{"compound": "Fr3K2AgSb2", "space_group": "R-3m, No. 166", "system": "neutral Sb antisite on the Ag site, supercell of 32 atoms", "method": "PBEsol", "remark": "doubtful: the moment doesn't fit the electron count, so bands are partly filled on this k-mesh", "net spin moment of the cell [μB]": 1.256, "largest spin moment on one atom [μB]": 0.141}
{"compound": "Li3HTeO4", "space_group": "P21/m, No. 11", "system": "neutral Li antisite on the Te site, supercell of 36 atoms", "method": "r2SCAN", "net spin moment of the cell [μB]": 3, "largest spin moment on one atom [μB]": 0.858}
{"compound": "Co8Pd", "space_group": "I4/mmm, No. 139", "system": "neutral Pd antisite on the Co site (next to 11 Co and 1 Pd), supercell of 27 atoms", "method": "PBEsol", "remark": "doubtful", "net spin moment of the cell [μB]": 39.34}
{"compound": "MgAl2O4", "space_group": "Cmcm, No. 63", "system": "Zn replacing Al, 1-in-20 replacement", "method": "optB88-vdW", "net spin moment of the cell [μB]": 0.998, "largest spin moment on one atom [μB]": 0.345}
{"compound": "Ba2ZnReO6", "space_group": "Fm-3m, No. 225", "system": "neutral vacancy on the Ba sublattice, supercell of 40 atoms", "method": "r2SCAN", "net spin moment of the cell [μB]": 2, "largest spin moment on one atom [μB]": 0.278}
{"compound": "NaMgIrH6", "space_group": "F-43m, No. 216", "system": "Au replacing Mg, 1-in-4 replacement", "method": "vdW-DF", "net spin moment of the cell [μB]": 1, "largest spin moment on one atom [μB]": 0.281}
{"compound": "MgYGaS4", "space_group": "Imma", "system": "neutral Mg-on-Ga antisite, 28-atom cell", "method": "HSE06", "remark": "doubtful", "net spin moment of the cell [μB]": 0.250, "largest spin moment on one atom [μB]": 0.057}
{"compound": "Cd5OS4", "space_group": "I-4m2", "system": "P substituting for S (site 2 of 2), 1 in 12", "method": "PBEsol", "remark": "doubtful: it relaxed to a cell whose proportions differ from the given one's by over 8%", "net spin moment of the cell [μB]": 0.966, "largest spin moment on one atom [μB]": 0.288}
{"compound": "cubic ZnO2", "system": "B replacing Zn, 1-in-8 replacement", "method": "r²SCAN+rVV10", "net spin moment of the cell [μB]": 1, "largest spin moment on one atom [μB]": 0.331}
{"compound": "BaYAgS2Se", "space_group": "Cmcm", "system": "Sb substituting for Se, 1 in 6", "method": "r2SCAN", "net spin moment of the cell [μB]": 1, "largest spin moment on one atom [μB]": 0.243}
{"compound": "cotunnite HfO2", "space_group": "Pnma", "system": "P substituting for O (3-fold site), 1 in 16", "method": "r2SCAN", "net spin moment of the cell [μB]": 1, "largest spin moment on one atom [μB]": 0.434}
{"compound": "CdMnBr4", "space_group": "R-3m, No. 166", "system": "Fe replacing Mn, 1-in-4 replacement", "method": "r²SCAN+rVV10", "net spin moment of the cell [μB]": 19, "largest spin moment on one atom [μB]": 4.521}